DFT results

crystal & symmetry & method & remark & result \\
\hline
YbMnSb$_{2}$ & P4/nmm & r²SCAN & - & lowest volume plasmon energy E$_{p}$ 14.51 eV; width of the hyperbolic frequency range 0.03 eV \\
CsCuZrSe$_{3}$ & Cmcm & r2SCAN + SOC & The undoped crystal's own electrons and holes change the coefficient by 10 μV/K or more up to 10¹⁹ per cm³ at 600 K and up to 10¹⁹ at 900 K, and the second set's often at heavier doping and lower temperature too. Those values hang on the gap, and on giving electrons and holes the same relaxation time. r2SCAN usually makes a gap too narrow. HSE06 gives these bands a gap of 0.95 eV & Seebeck coefficient along a at zero doping and T = 300 K -7 μV K⁻¹; Seebeck coefficient along a at zero doping and T = 600 K -57 μV K⁻¹; thermoelectric power of the undoped crystal parallel to the b axis at 600 K 5 μV K⁻¹; thermoelectric power of the undoped crystal parallel to the b axis at 900 K -4 μV K⁻¹ \\